Calculated properties

We ran r²SCAN on the 9 O atoms (those within 4 Å of the defect) at an O vacancy (charge +2; the missing O was bonded to 1 Ga and 2 Zn; nearest metals Ga at 2.5 Å, Zn at 2.8 Å, Zn at 2.9 Å, In at 3.0 Å and Ga at 3.7 Å) in low-density a-InGaZnO4 model with ρ = 4.75 g·cm⁻³ (remark: not checked against measurements; a learned potential made the glass; without the cell's charged background, about 0.2 eV higher per unit of positive charge) and found that its mean initial-state O 1s binding-energy shift (relative to the same atoms without the defect) is 0.38 eV.

We ran r²SCAN on the 24 non-hydroxyl O atoms (those within 4 Å of the defect) at an O vacancy holding two H (charge +2; as one H on metal and a hydroxyl; the missing O was bonded to 2 In, 1 Ga and 1 Zn; nearest metals Zn at 2.0 Å, Ga at 2.1 Å, In at 2.5 Å, In at 2.9 Å and Ga at 3.2 Å) in amorphous In-Ga-Zn oxide (In:Ga:Zn = 1:2:1) (remark: not checked against measurements; a learned potential made the glass; without the cell's charged background, about 0.2 eV higher per unit of positive charge) and found that its mean initial-state O 1s binding-energy shift (relative to the same atoms without the defect) is 0.13 eV.